{"formula": "Ni-Cu-Ru compound NiCu3Ru5", "sg": "Imm2, no. 44", "case": "(001) in-plane biaxial strain of +0.5%", "xc": "DFT-r2SCAN", "volume [Å³/atom]": 12.7}
{"formula": "Ta-W-Cu compound Ta2W2Cu", "sg": "I4/mmm, no. 139", "xc": "optB88-vdW", "remark": "doubtful: it includes the strain energy of another functional's geometry", "formation energy [eV/atom]": 0.06}
{"formula": "Hf4RuAg3", "sg": "P4/mmm", "xc": "PET-OMat-S (machine-learned potential)", "bulk modulus [GPa]": 125}
{"formula": "sodium molybdenum fluoride (NaMoF6)", "sg": "Fm-3m, no. 225", "xc": "DFT-PBEsol", "spin polarisation near the Fermi level [%]": 100, "largest spin moment on one atom [μB]": 0.827}
{"formula": "C14H4S12", "sg": "P-1, no. 2", "xc": "r²SCAN+D3(BJ)", "theoretical smallest direct gap [eV]": 1.202}
{"formula": "SrPbO2", "sg": "P-3m1", "case": "on the lattice of BaSrO2", "xc": "DFT-HSE06", "theoretical smallest direct gap [eV]": 1.803}
{"formula": "YbFCl", "sg": "P4/nmm, no. 129", "xc": "MACE-MPA-0 (machine-learned potential)", "remark": "doubtful: it relaxed to a cell whose proportions differ from the given one's by over 8%", "volume [Å³/atom]": 16.2}
{"formula": "NbW3Se7Te", "sg": "P3m1", "xc": "PBEsol+SOC", "density of states within about 0.4 eV of the Fermi level [states/eV per atom]": 0.286}
{"formula": "Ta5WMn4", "sg": "P4/mmm", "xc": "optB88-vdW", "theoretical band gap [eV]": 0.00}
{"formula": "ordered PbS0.5Te0.5", "sg": "P-1, no. 2", "xc": "DFT-PBEsol", "volume [Å³/atom]": 29.1}
{"formula": "Ag2BiGaSe4", "sg": "P-1", "case": "C2/m order", "xc": "PET-MAD-S 1.6 (machine-learned potential)", "volume [Å³/atom]": 22.5}
{"formula": "Ru-Pd-Pt compound RuPd2Pt6", "sg": "Immm, no. 71", "xc": "DFT-r2SCAN", "remark": "doubtful", "spin polarisation near the Fermi level [%]": -5.28}